Computed values

Mo₃Se₄Te₂ in #156 by r²SCAN+rVV10 -> D_calc 6.92 g/cm3